{"compound": "Bi1 Ga5 Sr5", "space_group": "P6̄m2, No. 187", "system": "neutral Sr-site vacancy (5-fold site), supercell of 33 atoms", "method": "SG4", "density of states within about 0.4 eV of the Fermi level [states/eV per atom]": 0.367}
{"compound": "C1 N1 Ti1 Zr1", "space_group": "R3m, No. 160", "system": "N-site F, substituted fraction x = 1/7", "method": "TM", "density of states within about 0.4 eV of the Fermi level [states/eV per atom]": 0.307}
{"compound": "C5 Ge2 Si7", "space_group": "Imm2, No. 44", "system": "neutral Si-site vacancy (site 3 of 4), supercell of 28 atoms", "method": "LDA", "density of states within about 0.4 eV of the Fermi level [states/eV per atom]": 0.147}
{"compound": "Ag2 In1", "space_group": "P6̄m2, No. 187", "method": "HSE06", "remark": "doubtful", "density of states within about 0.4 eV of the Fermi level [states/eV per atom]": 0.219}
{"compound": "Ni2Au3CuSn6", "space_group": "P-31m", "method": "HSE12", "density of states within about 0.4 eV of the Fermi level [states/eV per atom]": 0.288}
{"compound": "V₃S₄ (trivanadium tetrasulfide)", "space_group": "P6₃/m, No. 176", "system": "S-site P (4-fold site), substituted fraction x = 1/16", "method": "optB88-vdW", "density of states within about 0.4 eV of the Fermi level [states/eV per atom]": 0.610}
{"compound": "Ba1 Bi1 O6 Pt1", "space_group": "P312, No. 149", "method": "vdW-DF3-opt1", "density of states within about 0.4 eV of the Fermi level [states/eV per atom]": 0.618}
{"compound": "Pd3 Pt1 Zn2", "space_group": "P4/mmm, No. 123", "method": "PBEsol", "density of states within about 0.4 eV of the Fermi level [states/eV per atom]": 0.662, "shear modulus (Hill average) [GPa]": 67.23, "Young's modulus (Hill average) [GPa]": 180.7, "elastic constant C11 [GPa]": 288.1, "elastic constant C12 [GPa]": 119.4, "elastic constant C13 [GPa]": 174.3}
{"compound": "ZrPtSe2Te2", "space_group": "P3m1", "system": "Cl substituting for Se (next to 3 Zr), 1 in 8", "method": "r²SCAN+D3(BJ)", "density of states within about 0.4 eV of the Fermi level [states/eV per atom]": 0.265}
{"compound": "Zr2GaN", "space_group": "R3m", "method": "r²SCAN", "density of states within about 0.4 eV of the Fermi level [states/eV per atom]": 0.367}
{"compound": "Ga5 Mg1", "space_group": "R32, No. 155", "system": "neutral antisite Ga on the Mg sublattice, supercell of 24 atoms", "method": "HSE06", "density of states within about 0.4 eV of the Fermi level [states/eV per atom]": 0.323}
{"compound": "Ca2 Mg5 Y1", "space_group": "I4/mmm, No. 139", "system": "neutral H at an interstitial site, supercell of 32 atoms", "method": "r²SCAN", "density of states within about 0.4 eV of the Fermi level [states/eV per atom]": 0.608}
{"compound": "Ag1 Ba1 Zn2", "space_group": "R3̄m, No. 166", "system": "neutral B at an interstitial site, supercell of 32 atoms", "method": "LDA", "density of states within about 0.4 eV of the Fermi level [states/eV per atom]": 0.591}
{"compound": "Pt1 Rh1", "space_group": "P4/nmm, No. 129", "system": "neutral Rh-site vacancy, supercell of 32 atoms", "method": "r²SCAN+SOC", "density of states within about 0.4 eV of the Fermi level [states/eV per atom]": 1.339}
{"compound": "C2 Ti2 V1", "space_group": "C2/m, No. 12", "system": "neutral vanadium-site vacancy, supercell of 30 atoms", "method": "HSEsol", "remark": "doubtful: the average over energy may be far from the value at the Fermi level itself, and can even change the other way", "density of states within about 0.4 eV of the Fermi level [states/eV per atom]": 0.365}
{"compound": "LaYRu2Si2", "space_group": "P4mm", "system": "Sr substituting for La, 25% Sr", "method": "SCAN", "density of states within about 0.4 eV of the Fermi level [states/eV per atom]": 0.585}